{"formula": "gas-phase protolysis Nb((CH3)3CN)(N(CH3)2)3 + H2O2 → Nb((CH3)3CN)(N(CH3)2)2(OOH) + HN(CH3)2", "xc": "ωB97X-D3(BJ)", "new Nb–O bond length in the first product [angstrom]": 2.00, "Mayer bond order between the newly bonded Nb and O atoms in the first product": 0.98, "q_Nb (Hirshfeld, product 1) [e]": 0.78, "length of the new hydrogen–nitrogen bond in the second reaction product [angstrom]": 1.01, "MBO of the newly formed H–N bond in product 2": 0.98}
{"formula": "In-Ga-Zn oxide (amorphous, 2:1:2 metal atomic ratio)", "case": "O atom (bonded to 1 In, 1 Ga and 1 Zn; 2.61 Å from the defect) at interstitial H (charge -1; as H on metal; nearest metals In at 1.8 Å, Zn at 1.9 Å, Ga at 2.7 Å, Zn at 2.8 Å and In at 3.6 Å)", "xc": "r²SCAN", "remark": "such values missed their lab check; a learned potential made the glass; usually not the lowest form at this charge; includes a lasting rearrangement of the glass", "NQCC C_Q for ¹⁷O [MHz]": 6.10, "EFG asymmetry parameter η": 0.32}
{"formula": "monoclinic HfO2", "sg": "P21/c", "case": "C on O's site next to a vacancy of O, on the O site with 4 Hf neighbours at a mean 2.20 Å and the O site with 3 Hf neighbours at a mean 2.08 Å, net spin 1 μB at charge +1 and 0 μB at charge 0", "xc": "HSE06", "remark": "one charge is never the lowest (negative U); such values missed their lab check", "emission linewidth at 0 K for electron capture by the +1 charge state [eV]": 0.49}
{"formula": "fluorinated α-Al2O3(0001), with 15.3 F per nm²", "case": "reaction Al(SCH3)3* → Al vacancy + Al(SCH3)3(g) at a top Al atom (originally bonded to 3 O and 3 F), 1.37 nm² cell", "xc": "RPBE//r2SCAN+rVV10", "remark": "not checked against measurements", "E_des of the etch product [eV]": -0.47}
{"formula": "single Zn atom adsorbed on the H-passivated Ge(100)-2×1 surface with one H per dimer atom", "xc": "r2SCAN+rVV10", "remark": "this method missed its lab check on barriers", "surface migration energy by the hopping mechanism, easiest direction [eV]": 0.192, "hopping diffusion barrier E_hop along the next-easiest direction after the easiest [eV]": 0.209}
{"formula": "V2N", "sg": "P-31m", "case": "Be(i)", "xc": "PBEsol on r2SCAN geometries", "remark": "not checked against measurements", "E_sol(Be) vs. bulk Be [eV]": 2.61}
{"formula": "In-Ga-Zn oxide (amorphous, 2:1:3 metal atomic ratio)", "case": "O atom (of a hydroxyl; neighbours Zn at 1.93 Å (which has 4 O), Zn at 2.08 Å (5 O), Zn at 2.14 Å (5 O); H at 0.976 Å; 0.98 Å from the defect) at interstitial H (charge -1; as a hydroxyl; nearest metals Zn at 2.3 Å, Zn at 2.4 Å, Zn at 2.5 Å, Zn at 2.6 Å and In at 2.8 Å)", "xc": "r²SCAN", "remark": "such values missed their lab check; a learned potential made the glass; metals trap two of the electrons, and in HSE06 such forms are almost never as stable as charge +1; includes a lasting rearrangement of the glass", "NQCC C_Q for ¹⁷O [MHz]": -5.08, "EFG asymmetry parameter η": 0.38}
{"formula": "bare Mo(110)", "case": "band of the wag of CH2 bonded to C and three Mo (one mode per cell) at the reacting site before the step Et* → CH2=CH2* + H* (earlier: Et is adsorbed alone), 1.1 nm² cell", "xc": "rev-vdW-DF2", "remark": "such values missed their lab check in r2SCAN+rVV10", "harmonic frequency [cm-1]": 1161}